Simulation summary

| formula | symmetry | system | method | remark | CBM effective mass [m_0] | experiment |
|---|---|---|---|---|---|---|
| RbHg2ScTe4 | I222 | +0.75% shear strain between [010] and [100] | HLE16 | - | 1.16 | - |
| K4Li2AlGaP4 | I222 | P = 6 GPa | HSE06 | doubtful | 0.77 | - |
| LaFBr2 | R3m | - | r2SCAN+D3(BJ) | doubtful | 2.76 | - |
| KInI3 | R-3 | - | r²SCAN | - | 0.39 | - |
| corundum-type indium oxide | R-3c | uniaxial [1-100] strain of -3% | r²SCAN | - | 0.19 | unstrained In2O3 (Ia-3): electron mass 0.3 m_e (crystalline) |
| HfO3 | Cmcm | +1% biaxial strain in the (010) plane | MS0 | - | 0.96 | - |
| Zn2Si2P3Bi | C2 | - | r2SCAN+D3(BJ)+SOC | doubtful | 0.27 | - |
| GaBr2I | C2/m | P = 2 GPa | r²SCAN | - | 0.55 | - |
| InGa4PAs4 | R3m | - | r²SCAN | - | 0.05 | - |
| alpha-Bi2SeO5 | - | strained +5.4% in shear between [001] and [100] | HSE06+D3(BJ) | - | 0.66 | - |
| Cu2HfS2Se | C2/m | - | r²SCAN | - | 0.77 | - |
| MgCd2ZnTe4 | R3m | biaxially strained by -0.75% in the (0001) plane | PBEsol | - | 0.09 | - |
| Ca2LaNaSe4 | Cmmm | at the lattice parameters of Ca2LaAgSe4 | HSE06 | - | 0.43 | - |
| Mg3S2Te | Immm | - | r²SCAN | doubtful | 0.31 | - |
| C34H16 | P21/c | biaxially strained by -0.75% in the (001) plane | SCC-DFTB+LJ (tight binding) | - | 7.11 | - |
| BaZrPbO5 | C2/c | -1% biaxial strain in the (100) plane | r²SCAN | - | 0.40 | - |